Task: estimate the PBEsol result for YFe3Ni2 in P6/mmm.
Answer: atomic volume 13.5 Å³/atom